ωB97M-V//ωB97X-D3(BJ) gives the gas-phase reaction Si(CH3)3(NHSi(CH3)3) + Si(OH)(CH3)(OSiH3)2 → Si(CH3)(OSiH3)2(OSi(CH3)3) + Si(CH3)3(NH2) (second reactant: a molecular model of a silanol beside a methyl; surface modeled: a low-k organosilicate) a κ_Eck at 100 °C for the highest-lying TS of 1, a κ_Eck at 200 °C for the highest-lying TS of 1, a κ_Eck at 300 °C for the highest-lying TS of 1 and a κ_Eck at 400 °C for the highest-lying TS of 1.
detailed balance with unit sticking on rev-vdW-DF2 predicts that the MoF3/Mo(110) adsorption system (remark: this method missed its lab check on binding energies; some starts fell apart, so it may be short-lived) has a common logarithm of the desorption rate coefficient k_des in s⁻¹ at 200 °C of -26.6, a common logarithm of the desorption rate coefficient k_des in s⁻¹ at 300 °C of -18.8 and a common logarithm of the desorption rate coefficient k_des in s⁻¹ at 400 °C of -13.4.
r2SCAN meta-GGA gives an O atom (neighbours Ga at 1.78 Å (which has 3 O), Zn at 1.96 Å (4 O), Zn at 2.02 Å (4 O); 3.41 Å from the defect) at an O vacancy (charge +2; the missing O was bonded to 1 In, 1 Ga and 2 Zn; nearest metals Zn at 2.4 Å, In at 2.5 Å, Zn at 2.7 Å, Zn at 2.9 Å and Ga at 3.0 Å) in a-InGaZnO (In:Ga:Zn = 1:1:2) (remark: such values missed their lab check; a learned potential made the glass; includes a lasting rearrangement of the glass) a C_Q (e²qQ/h) of ¹⁷O of 4.77 MHz and an asymmetry η_Q of the quadrupole coupling tensor of 0.64.
HSE06 hybrid DFT gives V_O near the HfO2/Si(001) interface (HfO2/Si(001) interface 1 (upper Si face), 5.3 Å into the a-HfO2, site coordinated by 3 Hf) (remark: one site in one model) a net spin magnetic moment in charge state +1 of 1 μB, a d(Hf–Hf), shortest across the vacancy in the +1 charge state of 3.33 Å and a largest Hirshfeld-projected spin on any one atom, an Hf atom, charge state +1 of 0.24 μB.
r2SCAN meta-GGA predicts that an O atom (bonded to 1 In and 2 Ga; 2.60 Å from the defect) at interstitial H (charge -1; as a hydroxyl; nearest metals Ga at 2.4 Å, In at 2.6 Å, In at 2.7 Å, Ga at 2.8 Å and Ga at 2.9 Å) in In-Ga-O in the amorphous phase (In:Ga at. ratio 1:1) (remark: not checked against measurements; a learned potential made the glass; the structure isn't a minimum in HSE06; metals trap two of the electrons, and in HSE06 such forms are almost never as stable as charge +1; includes a lasting rearrangement of the glass; without the cell's charged background, about 0.2 eV higher per unit of positive charge; with the core hole its sign may differ) has an initial-state ΔBE(O 1s) vs. the O mean in the defect-free film of 0.45 eV and an initial-state ΔBE(O 1s) vs. the same atom without the defect of 0.03 eV.
r²SCAN+rVV10//rev-vdW-DF2 predicts that CH3C(CH)(CH3)NH2 adsorbed on Rh(111) (remark: the same calculation in rev-vdW-DF2 missed its lab check; the slab's lower magnetic state isn't used) has a formation energy E_f with respect to gaseous CH4, NH3 and H2 of 2.08 eV.
transition-state theory on ωB97M-V//r²SCAN+rVV10 predicts that the reaction PhSH → SPh* + H* (by S-H scission; PhSH = benzenethiol) on amorphous HfO2 with 6.7×10¹⁴ OH/cm² (surface cell area 1.19 nm², p = 10 Pa) (remark: r2SCAN+rVV10 missed its lab check on sticking probabilities; one patch of a glass that a learned potential made; with estimated vibrations) has a lg(k/s⁻¹) for the reaction starting from the adsorbed state, 250 °C of 11.3.
r2SCAN meta-GGA gives an O vacancy in a stack of orthorhombic Hf0.5Zr0.5O2 between W(001) electrodes with 6.0 more O per nm² (o-Hf0.5Zr0.5O2, interface 2, distance to outer electrode plane 8.9 Å, first shell 2 Hf + 1 Zr, 7.5×10¹³/cm²) (remark: one site in one model; includes a wider rearrangement of the stack; not checked against measurements) a defect formation energy for electrons exchanged with the electrode Fermi level, with respect to O2 molecules of 5.75 eV, a ΔE_scav for O from this site to an interstitial position in the bulk-like part of the electrode (< 0 favourable) of 5.64 eV and an energy to move O from this site to the nearer interface (negative if favorable) of 2.50 eV.